Simulation summary

an interstitial H2 molecule in amorphous InGaZnO4 (cooled at 270 K/ps) (mean over sites beside voids, Fermi level at the conduction band minimum, against H2 gas) was studied in HISS (remark: a learned potential made the glass; not checked against measurements), where its formation energy E_f of the intact H2 molecule with charge 0 equals 0.11 eV.

the Al(CH3CH(CH2)CH3)Br fragment adsorbed on the aluminum-terminated (110) surface of Al3Ta was studied in r2SCAN+rVV10//rev-vdW-DF2 (remark: the same calculation in rev-vdW-DF2 missed its lab check), where its formation energy (reference phases: Al(s), HBr(g), CH4(g), H2(g)) equals 0.49 eV.

an O vacancy near the interface of amorphous SiO2 on amorphous InGaZnO4 (1.5 Å into the amorphous SiO2 from interface 2, at a site bonded to 2 Si, Fermi level at the VBM of amorphous InGaZnO4, against O2 molecules) was studied in HISS (remark: one site in one model; includes a wider rearrangement of the stack; not converged with the cell's size; not checked against measurements), where its formation energy (q = +2) equals -4.14 eV.

CH3C(O)2CHC(CH3)O adsorbed on Cu(111) was studied in rev-vdW-DF2 (remark: this method missed its lab check), where its formation energy relative to CH4(g), H2O(g) and H2(g) equals 5.99 eV.